{"formula": "breakdown of CHCHO already adsorbed on ruthenium (0001) into HCO* and CH*", "xc": "r²SCAN+rVV10//rev-vdW-DF2", "remark": "not checked against measurements", "reaction energy (each species adsorbed separately) [eV]": -0.29}
{"formula": "reaction CH2CHCH* + O* → CHCHCH* + OH* on the Co(0001) surface", "xc": "r²SCAN+rVV10//rev-vdW-DF2", "remark": "not checked against measurements", "reaction energy (each species adsorbed separately) [eV]": 0.17}
{"formula": "amorphous Al2O3 surface with an OH density of 7.2 nm⁻²", "case": "reaction O-H* + Hf(NEtMe)4 → O-Hf(NEtMe)3* + HNEtMe (Hf(NEtMe)4 = tetrakis(ethylmethylamido)hafnium), 2.22 nm² supercell", "xc": "HSE06-D3(BJ)//r²SCAN+rVV10", "remark": "not checked against measurements; one patch of a glass that a learned potential made; the slab has a lower form", "reaction energy (from the separated reactants to the adsorbed products) [eV]": -2.04, "reaction energy (from the separated reactants to the separated products) [eV]": -1.99, "desorption energy of the gaseous product [eV]": 0.05}
{"formula": "cyclo[C(CH2CH3)CH2CH2CH2CH]* → cyclo[C(CH2CH3)CH2CH2CHCH]* + H* on Ru/Si-terminated CsCl-type RuSi(110)", "xc": "r²SCAN+rVV10//rev-vdW-DF2", "remark": "not checked against measurements", "reaction energy (each species adsorbed separately) [eV]": 0.31}
{"formula": "methyl-terminated amorphous SiO2 with residual OH (2.8 Si-CH3 and 1.4 OH per nm²), a model of SiOCH", "case": "reaction O-H* + TiCl4 → O-TiCl3* + HCl, 1.45 nm² supercell", "xc": "r²SCAN+rVV10", "remark": "not checked against measurements; one patch of a glass that a learned potential made; the slab may have a lower form", "reaction energy (from the separated reactants to the adsorbed products) [eV]": -0.50, "reaction energy (from the separated reactants to the separated products) [eV]": -0.19, "desorption energy of the gaseous product [eV]": 0.31}
{"formula": "the reaction WF* → W* + F* on Si-terminated tetragonal WSi2(112)", "xc": "RPBE//rev-vdW-DF2", "remark": "this method puts whole depositions too far uphill", "reaction energy (each species adsorbed separately) [eV]": 0.56}
{"formula": "the reaction Rh(cyclo[CH2CH2CHCHCH2CHCHCH])(Cp)* → Rh(Cp)* + cyclo[CH2CH2CHCHCH2CHCHCH]* on Rh(111)", "xc": "rev-vdW-DF2", "remark": "this method puts whole depositions too far uphill; a bond is so stretched that an adsorbate may be little more than its pieces", "reaction energy (each species adsorbed separately) [eV]": -0.26}
{"formula": "Si(100) (2×1) reconstructed surface with every dimer atom capped by one Cl", "case": "reaction Cl* + aniline → NHPh* + HCl, 1.18 nm² supercell", "xc": "r²SCAN+rVV10", "remark": "not checked against measurements", "reaction energy (from the separated reactants to the adsorbed products) [eV]": 0.11, "reaction energy (from the separated reactants to the separated products) [eV]": 0.35, "desorption energy of the gaseous product [eV]": 0.24}
{"formula": "step SiH4* + Br* → SiH3* + HBr* on TaSi2(10-12) with Si termination", "xc": "optB88-vdW//rev-vdW-DF2", "remark": "not checked against measurements", "reaction energy (each species adsorbed separately) [eV]": 1.00}
{"formula": "the reaction MoCl* + H* → Mo* + HCl* on Mo/N-terminated β-Mo2N(001)", "xc": "r²SCAN+rVV10//rev-vdW-DF2", "remark": "this method puts whole depositions too far uphill", "reaction energy (each species adsorbed separately) [eV]": 2.64}
{"formula": "bare Pt(111) slab", "case": "reaction Mo(MeCp)(CO)2(NO) → Mo(MeCp)(CO)(NO)* + CO* (Mo(MeCp)(CO)2(NO) = dicarbonyl(methylcyclopentadienyl)(nitrosyl)molybdenum), 1.07 nm² supercell", "xc": "r²SCAN+rVV10", "remark": "not checked against measurements; its electronic state is in doubt", "reaction energy (from the separated reactants to the adsorbed products, with the surface annealed) [eV]": -4.47}
{"formula": "the reaction Ta((CH3)3CN)(N(CH3)2)2(NH2)* → Ta((CH3)3CN)(HN(CH3)2)(N(CH3)2)(NH)* on N-terminated ε-TaN(10-11)", "xc": "rev-vdW-DF2", "remark": "this method puts whole depositions too far uphill", "reaction energy (each species adsorbed separately) [eV]": -0.33}
{"formula": "the reaction MoF5* + Si* → MoF4* + SiF* on Si-terminated tetragonal MoSi2(112)", "xc": "RPBE//rev-vdW-DF2", "remark": "this method puts whole depositions too far uphill; the surface itself rearranges", "reaction energy (each species adsorbed separately) [eV]": -0.42}
{"formula": "CH3C(C)O(a) → CH3CO(a) + C(a) on the nickel (111) surface", "xc": "r²SCAN+rVV10//rev-vdW-DF2", "remark": "not checked against measurements", "reaction energy (each species adsorbed separately) [eV]": 0.60}
{"formula": "the reaction H2O* → OH* + H* on Al-terminated RuAl(100)", "xc": "RPBE//rev-vdW-DF2", "remark": "not checked against measurements", "reaction energy (each species adsorbed separately) [eV]": -0.93}
{"formula": "Si3N4 in non-crystalline form", "case": "reaction Si-N + H2S → Si-SH + H-N of one molecule with one Si-N bond, single site chosen for a low-energy TS and product: bond length 1.65 Å, Si under attack bound to 4 N, departing N bound to 3 Si with angles of 118° and 132° to that bond", "xc": "rev-vdW-DF2 on r²SCAN+rVV10 geometries", "remark": "the same calculation in r2SCAN+rVV10 missed its lab check on reaction energies; a learned potential made the glass; the molecule splits at another bond first; the attacked bond doesn't fully break", "reaction energy (from the free gas and the empty glass, negative if favourable) [eV]": 0.38}